r²SCAN+rVV10 predicts that ZrTi$_{2}$Se$_{6}$ (space group C2/m) has a reflectance (450 nm) of 25 %, a reflectance (550 nm) of 33 %, a reflectance (633 nm) of 49 % and a reflectance (650 nm) of 51 %. r2SCAN meta-GGA predicts that Rh$_{2}$CoAl (space group P4/mmm) has a magnetisation of 0.70 T and a spin polarisation at Fermi level of -72 %. r2SCAN meta-GGA gives Ba$_{3}$CaRuO$_{6}$ (space group R$\bar{3}$c) a density of 6.05 g/cm³. r2SCAN meta-GGA predicts that Ca$_{2}$Ag$_{2}$F$_{7}$ (space group C2/m) has a volume of 14.9 Å³ per atom. r2SCAN meta-GGA predicts that Pd6Au5Sn (space group Immm) has a colour CIELAB (L*) of 82, a colour CIELAB (a*) of 0.00, a colour CIELAB (b*) of 6 and a colour CIELAB (C*) of 6. r²SCAN+U predicts that Yb2CuOsO6 (space group C2/m) has an electrons per atom (filled shells, Yb 5d) of 1.0, a band centre from the Fermi level (filled shells, Yb 5d) of -5.37 eV, an electrons per atom (filled shells, Yb 4f) of 13.4, a band centre from the Fermi level (filled shells, Yb 4f) of -1.22 eV, an electrons per atom (filled shells, Cu 3d) of 9.3 and a band centre from the Fermi level (filled shells, Cu 3d) of -4.67 eV. r2SCAN meta-GGA gives Ru$_{2}$NbSn (space group I4/mmm) a shear modulus of 93.8 GPa, a Young's modulus of 248 GPa, a Poisson ratio of 0.32, a density of 10.7 g/cm³, a hydrostatic bulk modulus of 233 GPa and a universal anisotropy index of 0.31. r2SCAN meta-GGA gives Ca$_{2}$Au$_{3}$ZnSn$_{4}$ (space group P$\bar{4}$m2) a volume of 23.6 Å³ per atom. r2SCAN meta-GGA gives MgZrIn$_{2}$ (space group P4/mmm) a states at the Fermi level per eV per atom of its element (Zr 4d) of 0.78, a states at the Fermi level per eV per atom of its element (In 5s) of 0.024 and a states at the Fermi level per eV per atom of its element (In 5p) of 0.13. r2SCAN meta-GGA gives EuNi$_{12}$B$_{6}$ (space group R$\bar{3}$m) an electrons per atom (filled shells, B 2p) of 2.7 and a band centre from the Fermi level (filled shells, B 2p) of -4.60 eV. r2SCAN meta-GGA predicts that SrPdZn$_{2}$ (space group Cmcm) has a quadrupole coupling size (Pd) of 112 MHz, a highest NQR line (Pd) of 32.4 MHz, a field gradient Vzz (Zn) of 4.66 ×10²¹ V/m², a field gradient's asymmetry (Zn) of 0.37, a quadrupole coupling size (Zn) of 13.7 MHz and a highest NQR line (Zn) of 4.02 MHz. r2SCAN meta-GGA predicts that Sc$_{2}$PdB$_{6}$ (space group Pbam) has a states at the Fermi level per eV per atom of its element (Sc 3d) of 0.51, a states at the Fermi level per eV per atom of its element (Pd 4d) of 0.51 and a states at the Fermi level per eV per atom of its element (B 2p) of 0.17. r2SCAN meta-GGA gives Zr2RhPt (space group Amm2) a formation energy of -1.03 eV per atom. r²SCAN+U predicts that BaMnCr2O8 (space group P-3m1) has a magnetisation of 0.31 T. r2SCAN meta-GGA gives CuZnP (space group P3m1) an absorption of a small sphere in water (400 to 700 nm) of 9.7 μm²/μm³ and an absorption of a small sphere in water (700 to 1350 nm) of 6.2 μm²/μm³. r2SCAN meta-GGA predicts that Hf$_{2}$ZrNi$_{4}$P$_{4}$ (space group Pm) has an absorption of a small sphere in water (400 to 700 nm) of 13 μm²/μm³ and an absorption of a small sphere in water (700 to 1350 nm) of 4.0 μm²/μm³. r2SCAN meta-GGA gives Ba$_{5}$Sr$_{2}$Au$_{4}$ (space group C2/m) a states at the Fermi level of 0.72 per eV per atom. r²SCAN+rVV10 predicts that Hg$_{2}$Cd$_{2}$ZnSe$_{5}$ (space group I$\bar{4}$m2) has an electrons per atom (filled shells, Se 4p) of 5.1 and a band centre from the valence band top (filled shells, Se 4p) of -2.43 eV. r2SCAN meta-GGA gives CuAl (space group Pnma) a unscreened plasma energy of free electrons of 6.95 eV, a least unscreened plasma energy over polarisations of 6.76 eV, a lowest plasmon of 17.04 eV, a plasmonic quality −ε1/ε2 at 633 nm of 0.15, a sunlight absorbed by an opaque piece of 32 % and a daylight through a 10 nm film of 15 %. r2SCAN meta-GGA predicts that CaMg$_{2}$Au$_{2}$Ga$_{2}$ (space group R$\bar{3}$m) has a states at the Fermi level per eV per atom of its element (Ca 3d) of 0.38, a states at the Fermi level per eV per atom of its element (Au 5d) of 0.073, a states at the Fermi level per eV per atom of its element (Ga 4s) of 0.033 and a states at the Fermi level per eV per atom of its element (Ga 4p) of 0.58. r2SCAN meta-GGA gives CrFe$_{5}$Al$_{4}$ (space group P4/mmm) a formation energy of -0.09 eV per atom. r2SCAN meta-GGA gives Ag$_{2}$BeGeSe$_{4}$ (space group I$\bar{4}$) an electron density of states mass of 0.15 m_e, an effective density of conduction states at 300 K of 1.5e+18 per cm³, a distance to the next conduction band of 1.38 eV, a hole mass of 0.72 m_e, a hole density of states mass of 0.88 m_e and an effective density of valence states at 300 K of 2.1e+19 per cm³. r2SCAN meta-GGA gives Sc$_{2}$RhAu$_{6}$ (space group C2/m) a mean Bader basin volume (Sc) of 10.0 Å³, a mean Bader basin volume (Rh) of 17.7 Å³ and a mean Bader basin volume (Au) of 19.8 Å³. r²SCAN+U gives RbGaUCl$_{6}$ (space group P$\bar{3}$1c) an electrons per atom (filled shells, Rb 4p) of 6.0, a band centre from the valence band top (filled shells, Rb 4p) of -9.93 eV, an electrons per atom (filled shells, Ga 4s) of 2.0, a band centre from the valence band top (filled shells, Ga 4s) of -2.60 eV, an electrons per atom (filled shells, Ga 4p) of 0.7 and an electrons per atom (filled shells, U 6d) of 2.1.